Computed values

## BaGeAs2O8 (space group C2/m), neutral Vac_O (site 3 of 3), 36-atom cell, from the pure elements
r2SCAN meta-GGA results
remark: doubtful: two programs disagree under PBEsol
energy of formation: 3.07 eV

## Co4Al3Ge (space group Pmmm), neutral Ge_Al (next to 6 Al and 8 Co), 32-atom cell, from the pure elements
SevenNet-l3i5 (machine-learned potential) results
energy of formation: 0.98 eV

## InGa4AsSb4 (space group Cm), neutral Vac_Ga (site 4 of 4), 30-atom cell, from the pure elements
vdW-DF-C09 results
remark: doubtful: it includes the strain energy of another functional's geometry
energy of formation: 1.82 eV

## Al2Ge2O7 (space group P21/m), neutral Ge vacancy (site 1 of 2), 44-atom cell, from the pure elements
MS-B86bl results
remark: doubtful: it includes the strain energy of another functional's geometry
energy of formation: 8.02 eV

## Ga5AlAsSb5 (space group Pm), neutral Al_Ga (site 1 of 5), 24-atom cell, from the pure elements
SevenNet-l3i5 (machine-learned potential) results
energy of formation: -0.14 eV

## Zr2Cr3Si (space group P63/mmc), neutral Si vacancy, 36-atom cell, from the pure elements
r2SCAN+SOC results
remark: doubtful: it includes the strain energy of another functional's geometry
energy of formation: 4.92 eV

## Y3Rh2 (space group R-3), neutral H interstitial, 30-atom cell, from the pure elements
r2SCAN meta-GGA results
energy of formation: -0.91 eV

## Hf5C3Sn2 (space group C2/m), neutral Vac_Sn, 30-atom cell, from the pure elements
r2SCAN+SOC results
remark: doubtful: it includes the strain energy of another functional's geometry
energy of formation: 2.55 eV

## Sr2MgAu3Ga4 (space group P-4m2), neutral Mg interstitial, 30-atom cell, from the pure elements
HSE06 hybrid DFT results
remark: doubtful: it includes the strain energy of another functional's geometry
energy of formation: 2.04 eV

## Ge2SiC (space group Pm), neutral Vac_C (site 1 of 3), 24-atom cell, from the pure elements
DFT (PBEsol) results
energy of formation: -0.35 eV

## β-rubidium silanide, neutral Vac_H (site 1 of 2), 30-atom cell, from the pure elements
DFT (PBEsol) results
energy of formation: 1.23 eV

## Nb4AsP3 (space group Pm), neutral Vac_P (site 3 of 6), 32-atom cell, from the pure elements
HSE06 hybrid DFT results
remark: doubtful: it includes the strain energy of another functional's geometry
energy of formation: 4.68 eV

## Sr2PtI (space group P21/m), neutral Vac_Sr (7-fold site), 32-atom cell, from the pure elements
DFT (PBEsol) results
energy of formation: 1.74 eV

## FeCoHfSi2 (space group I-4m2), neutral Si_Co, 25-atom cell, from the pure elements
HSE06 hybrid DFT results
remark: doubtful: it includes the strain energy of another functional's geometry
energy of formation: 1.79 eV

## Mg14YMn (space group P-6m2), neutral Vac_Mg (next to 10 Mg and 2 Y), 32-atom cell, from the pure elements
BEEF-vdW results
remark: doubtful: it includes the strain energy of another functional's geometry
energy of formation: 0.83 eV

## ZrRh5Si (space group P4/mmm), neutral Ar interstitial, 28-atom cell, from the pure elements
DFT (PBEsol) results
energy of formation: 6.45 eV

## BaO2F (space group R3m), neutral Vac_F, 32-atom cell, from the pure elements
DFT (PBEsol) results
energy of formation: 2.09 eV

## SnPt3Se8 (space group P2/m), neutral Se_Pt (site 3 of 3), 24-atom cell, from the pure elements
rVV10 results
energy of formation: 1.56 eV

## Y2Co2Ga (space group P4/mbm), neutral Vac_Co, 30-atom cell, from the pure elements
DFT (PBEsol) results
remark: doubtful: it relaxed to a cell whose proportions differ from the given one's by over 8%
energy of formation: 0.11 eV

## MgZr2Rh (space group P4mm), neutral Rh vacancy, 32-atom cell, from the pure elements
TPSS results
remark: doubtful: it includes the strain energy of another functional's geometry
energy of formation: 2.22 eV

## Zr4N5 (space group C2/m), neutral N vacancy (6-fold site), 27-atom cell, N-rich
HSE06 hybrid DFT results
remark: doubtful: it includes the strain energy of another functional's geometry
energy of formation: 3.87 eV

## cesium strontium fluoride (CsSrF3) (space group P4/mbm), neutral Vac_Sr, 30-atom cell, from the pure elements
r2SCAN+D4 results
remark: doubtful: it includes the strain energy of another functional's geometry
energy of formation: 14.23 eV

## Sr3Nb2O7 (space group I4/mmm), neutral O vacancy (site 1 of 3), 24-atom cell, from the pure elements
HSE06 hybrid DFT results
remark: doubtful: it includes the strain energy of another functional's geometry
energy of formation: 6.75 eV

## Sc5Al3N8 (space group P4mm), neutral Al_Sc (site 1 of 4), 32-atom cell, from the pure elements
DFT-LDA results
remark: doubtful: it includes the strain energy of another functional's geometry
energy of formation: 2.29 eV